Q: What does r²SCAN+rVV10 give for rock salt GaN with Li on 8.33% of the cation sites and Nb on 8.33% of the cation sites (stress-free, one quasi-random Ga40Li4Nb4N48 cell) (remark: this method missed its lab check)?
A: The energy relative to the wurtzite phase is 543.5 meV per formula unit.

Task: estimate the GGA-PBEsol result for layered hexagonal AlN constrained to remain unbuckled with Sc/(total cations) = 50% and the dopants filling entire cation rows along the c direction (Al24Sc24N48 cell at its equilibrium lattice parameters) (remark: not checked against measurements).
Answer: energy relative to the wurtzite phase 12.3 meV per formula unit

Q: What does r²SCAN+rVV10 give for rock salt GaN with Mg on 16.7% of the cation sites and Ti on 16.7% of the cation sites (stress-free, one quasi-random Ga32Mg8Ti8N48 cell) (remark: this method missed its lab check)?
A: The energy relative to the wurtzite phase is 435.7 meV per formula unit.

Task: estimate the HSE06 on r²SCAN+rVV10 geometries result for Al0.83Sc0.17N with 12.5% cation-site Lu doping in the layered-hexagonal (h-BN-type) phase, layers held planar (cell and ions relaxed to zero stress, single Al34Sc8Lu6N48 SQS cell) (remark: not checked against measurements).
Answer: energy relative to the wurtzite phase 124.1 meV per formula unit

Task: estimate the r²SCAN result for rock salt-type GaN:Mg,Si (12.5% Mg, 12.5% Si, relative to all cations) (cell and ions relaxed to zero stress, single Ga36Mg6Si6N48 SQS cell) (remark: the same calculation in r2SCAN+rVV10 missed its lab check).
Answer: energy relative to the wurtzite phase 769.1 meV per formula unit

Q: What does DFT-LDA give for B1-phase Ga0.75Sc0.25N with Y occupying 8.33% of cation sites (cell and ions relaxed to zero stress, single Ga32Sc12Y4N48 SQS cell) (remark: the same calculation in r2SCAN+rVV10 missed its lab check)?
A: The energy relative to the wurtzite phase is 359.0 meV per formula unit.

Q: What does HSE06 on r²SCAN+rVV10 geometries give for B1-phase Al0.83Sc0.17N with Y occupying 8.33% of cation sites (cell and ions relaxed to zero stress, single Al36Sc8Y4N48 SQS cell) (remark: the same calculation in r2SCAN+rVV10 missed its lab check)?
A: The energy relative to the wurtzite phase is 231.6 meV per formula unit.

Q: What does r²SCAN give for AlN with 4.17% cation-site Gd doping in the layered-hexagonal (h-BN-type) phase, layers held planar (cell and ions relaxed to zero stress, single Al46Gd2N48 SQS cell) (remark: not checked against measurements)?
A: The energy relative to the wurtzite phase is 243.3 meV per formula unit.

Q: What does GGA-PBEsol give for ZB Al0.67Sc0.33N containing 16.7% gallium (cation basis) (cell and ions relaxed to zero stress, single Al24Sc16Ga8N48 SQS cell) (remark: not checked against measurements)?
A: The energy relative to the wurtzite phase is 87.2 meV per formula unit.

Task: estimate the HSE06 on r²SCAN+rVV10 geometries result for Al0.83Sc0.17N with 12.5% cation-site La doping in the layered-hexagonal (h-BN-type) phase, layers held planar (cell and ions relaxed to zero stress, single Al34Sc8La6N48 SQS cell) (remark: not checked against measurements).
Answer: energy relative to the wurtzite phase 193.5 meV per formula unit

Q: What does GGA-PBEsol give for GaN:Sc (layered hexagonal, planarity enforced, 16.7% of cation sites, adjacent (0001) planes filled sequentially) (Ga40Sc8N48 cell at its equilibrium lattice parameters) (remark: not checked against measurements)?
A: The energy relative to the wurtzite phase is 340.9 meV per formula unit.

Task: estimate the HSE06 on r²SCAN+rVV10 geometries result for vacancy-compensated Si-doped Al0.75Sc0.25N in the layered hexagonal phase, kept flat, with 6.25% Si and 2.08% vacancies per cation site (cell and ions relaxed to zero stress, single Al32Sc12Si3N48 SQS cell) (remark: not checked against measurements).
Answer: energy relative to the wurtzite phase 134.9 meV per formula unit

Q: What does GGA-PBEsol give for layered hexagonal GaN alloyed with Ca and Ta (25% and 12.5% of the cation sublattice, respectively), flat layers imposed (cell and ions relaxed to zero stress, single Ga30Ca12Ta6N48 SQS cell) (remark: not checked against measurements)?
A: The energy relative to the wurtzite phase is 193.3 meV per formula unit.

Task: estimate the r²SCAN+rVV10 result for layered hexagonal ZnO alloyed with Na and Ga (25% and 25% of the cation sublattice, respectively), flat layers imposed (cell and ions relaxed to zero stress, single Zn24Na12Ga12O48 SQS cell) (remark: not checked against measurements).
Answer: energy relative to the wurtzite phase 41.5 meV per formula unit

Task: estimate the r²SCAN+rVV10 result for vacancy-compensated Hf-doped Al0.67Sc0.33N in the layered hexagonal phase, kept flat, with 12.5% Hf and 4.17% vacancies per cation site (cell and ions relaxed to zero stress, single Al24Sc16Hf6N48 SQS cell) (remark: not checked against measurements).
Answer: energy relative to the wurtzite phase 38.0 meV per formula unit

Q: What does HSE06 on r²SCAN+rVV10 geometries give for ZB Al0.75Sc0.25N containing 8.33% boron (cation basis) (cell and ions relaxed to zero stress, single Al32Sc12B4N48 SQS cell) (remark: not checked against measurements)?
A: The energy relative to the wurtzite phase is 99.9 meV per formula unit.

Task: estimate the r²SCAN+rVV10 result for layered hexagonal GaN alloyed with Ca and Ta (4.17% and 2.08% of the cation sublattice, respectively), flat layers imposed (cell and ions relaxed to zero stress, single Ga45Ca2TaN48 SQS cell) (remark: not checked against measurements).
Answer: energy relative to the wurtzite phase 425.3 meV per formula unit

Task: estimate the DFT-LDA result for layered hexagonal (held flat) Ga0.75Sc0.25N with Gd on 4.17% of the cation sites (stress-free, one quasi-random Ga34Sc12Gd2N48 cell) (remark: not checked against measurements).
Answer: energy relative to the wurtzite phase 230.4 meV per formula unit

Q: What does r²SCAN give for rock salt-type Al0.67Sc0.33N:Mg,Ti (2.08% Mg, 2.08% Ti, relative to all cations) (cell and ions relaxed to zero stress, single Al30Sc16TiMgN48 SQS cell) (remark: the same calculation in r2SCAN+rVV10 missed its lab check)?
A: The energy relative to the wurtzite phase is 129.9 meV per formula unit.

Task: estimate the r²SCAN result for rock salt-type AlN:Mg,Hf (12.5% Mg, 12.5% Hf, relative to all cations) (cell and ions relaxed to zero stress, single Al36Mg6Hf6N48 SQS cell) (remark: the same calculation in r2SCAN+rVV10 missed its lab check).
Answer: energy relative to the wurtzite phase 197.7 meV per formula unit

Task: estimate the GGA-PBEsol result for hexagonal ZnO (layered, sheets fixed flat) with an average Mg cation-site occupancy of 25% and the dopants limited to every second layer perpendicular to c (Zn36Mg12O48 cell at its equilibrium lattice parameters) (remark: not checked against measurements).
Answer: energy relative to the wurtzite phase 71.6 meV per formula unit

Q: What does r²SCAN give for B1-phase AlN with In occupying 8.33% of cation sites (cell and ions relaxed to zero stress, single Al44In4N48 SQS cell) (remark: the same calculation in r2SCAN+rVV10 missed its lab check)?
A: The energy relative to the wurtzite phase is 425.9 meV per formula unit.

Q: What does GGA-PBEsol give for cation-deficient rocksalt Al0.75Sc0.25N with 18.8% Zr and 6.25% compensating vacancies on the cation sublattice (cell and ions relaxed to zero stress, single Al24Sc12Zr9N48 SQS cell) (remark: the same calculation in r2SCAN+rVV10 missed its lab check)?
A: The energy relative to the wurtzite phase is -41.1 meV per formula unit.

Q: What does GGA-PBEsol give for GaN with 8.33% cation-site B doping in the layered-hexagonal (h-BN-type) phase, layers held planar (cell and ions relaxed to zero stress, single Ga44B4N48 SQS cell) (remark: not checked against measurements)?
A: The energy relative to the wurtzite phase is 423.1 meV per formula unit.

Q: What does r²SCAN give for halite-structured Al0.67Sc0.33N with a cation-site Mg occupancy of 6.25% and compensating nitrogen vacancies making up 2.08% of the N sublattice (cell and ions relaxed to zero stress, single Al29Sc16Mg3N47 SQS cell) (remark: the same calculation in r2SCAN+rVV10 missed its lab check)?
A: The energy relative to the wurtzite phase is 100.0 meV per formula unit.

Q: What does r²SCAN give for B1-phase ZnO with Sr occupying 4.17% of cation sites (cell and ions relaxed to zero stress, single Zn46Sr2O48 SQS cell) (remark: the same calculation in r2SCAN+rVV10 missed its lab check)?
A: The energy relative to the wurtzite phase is 212.7 meV per formula unit.

Q: What does r²SCAN give for rock salt AlN with Be on 2.08% of the cation sites and O on 2.08% of the anion sites (stress-free, one quasi-random Al47BeN47O cell) (remark: the same calculation in r2SCAN+rVV10 missed its lab check)?
A: The energy relative to the wurtzite phase is 346.9 meV per formula unit.

Q: What does DFT-LDA give for layered hexagonal (held flat) AlN with Zn on 12.5% of the cation sites and compensating vacancies on 4.17% of the N sites (stress-free, one quasi-random Al42Zn6N46 cell) (remark: not checked against measurements)?
A: The energy relative to the wurtzite phase is 167.1 meV per formula unit.

Task: estimate the r²SCAN+rVV10 result for layered hexagonal Al0.67Sc0.33N alloyed with Zn and Ti (4.17% and 4.17% of the cation sublattice, respectively), flat layers imposed (cell and ions relaxed to zero stress, single Al28Sc16Ti2Zn2N48 SQS cell) (remark: not checked against measurements).
Answer: energy relative to the wurtzite phase 51.4 meV per formula unit

Q: What does GGA-PBEsol give for vacancy-compensated Ge-doped Zn0.67Mg0.33O in the layered hexagonal phase, kept flat, with 2.08% Ge and 2.08% vacancies per cation site (cell and ions relaxed to zero stress, single Zn30Mg16GeO48 SQS cell) (remark: not checked against measurements)?
A: The energy relative to the wurtzite phase is 35.7 meV per formula unit.

Task: estimate the RPA@r²SCAN on r²SCAN+rVV10 geometries result for zinc blende GaN (stress-free) (remark: not checked against measurements).
Answer: energy relative to the wurtzite phase 17.9 meV per formula unit

Task: estimate the GGA-PBEsol result for rock salt AlN with Mg on 16.7% of the cation sites and Ta on 8.33% of the cation sites (stress-free, one quasi-random Al36Mg8Ta4N48 cell) (remark: the same calculation in r2SCAN+rVV10 missed its lab check).
Answer: energy relative to the wurtzite phase 105.7 meV per formula unit